First-principles data

Task: estimate the transition-state theory on HSE06-D3(BJ)//r2SCAN+rVV10 result for the etch step (*O)2(*S)SiF + HF(g) + HF(g) → (*O)2SiF2 + *SH + HF(g) (HF breaking the Si-S back bond, with a second HF as the proton's relay; S in place of one of the site's O neighbours) on (101)-oriented α-cristobalite SiO$_2$ with 4.9 single surface silanol groups per square nanometer (1.63 nm² supercell) (remark: r2SCAN+rVV10 missed its lab check on barriers).
Answer: log10 of the rate constant of crossing the barrier in s⁻¹ (from the adsorbed state, 25 °C) -11.4, log10 of the rate constant of crossing the barrier in s⁻¹ (from the adsorbed state, 250 °C) -1.6 and log10 of the rate constant of crossing the barrier in s⁻¹ (from the adsorbed state, 600 °C) 3.5

Task: estimate the transition-state theory on r2SCAN+rVV10 result for the reaction Si-H* + Hf(MeCp)2Me(OMe) → Si-Hf(MeCp)2(OMe)* + CH4 (ligand exchange on a hydrogen-ended surface) on Si(100)-(2×1)-H with singly H-terminated dimer atoms (surface cell area 1.18 nm²) (remark: not checked against measurements).
Answer: log10 of the rate constant of crossing the barrier in s⁻¹ (from the adsorbed state, 100 °C) -4.0, log10 of the rate constant of crossing the barrier in s⁻¹ (from the adsorbed state, 200 °C) -0.4, log10 of the rate constant of crossing the barrier in s⁻¹ (from the adsorbed state, 300 °C) 2.0 and log10 of the rate constant of crossing the barrier in s⁻¹ (from the adsorbed state, 400 °C) 3.7

Task: estimate the transition-state theory on HSE06-D3(BJ)//r2SCAN+rVV10 result for the reaction CH3* + H* → CH4(g) (recombinative desorption) at the two atoms of one dimer (Si-CH3 and Ge-H) on otherwise Cl-covered Si(001)-2×1 (2.36 nm² cell) (remark: r2SCAN+rVV10 missed its lab check on barriers; a higher saddle may lie on the way; other bonds change too; the surface rearranged as it relaxed).
Answer: log10 of the rate constant of crossing the barrier in s⁻¹ (400 °C) -4.4, log10 of the rate constant of crossing the barrier in s⁻¹ (600 °C) -0.3, log10 of the rate constant of crossing the barrier in s⁻¹ (800 °C) 2.3 and log10 of the rate constant of crossing the barrier in s⁻¹ (1000 °C) 4.1

Q: What does transition-state theory on RPBE//r2SCAN+rVV10 give for the reaction N (adatom) + Ge (top layer) → N (top layer) + Ge (adatom) (an adatom's exchange into the top layer) on clean (001) surface of germanium with 2×1 periodicity (surface cell area 2.56 nm²) (remark: not checked against measurements; its electronic state is in doubt)?
A: The log10 of the rate constant of crossing the barrier in s⁻¹ (from an intermediate, 300 °C) is 10.7, the log10 of the rate constant of crossing the barrier in s⁻¹ (from an intermediate, 400 °C) is 11.0 and the log10 of the rate constant of crossing the barrier in s⁻¹ (from an intermediate, 500 °C) is 11.2.